Simulation summary

DFT (r2SCAN) gives oxygen at a Σ3 (112)[1-10] symmetrical tilt grain boundary in face-centered cubic aluminum (at interstitial sites, 1.28 atoms nm⁻² of solute) a minimum O–Al separation of 1.85 Å and a GB expansion along the plane normal, referenced to the clean GB of 0.00 Å.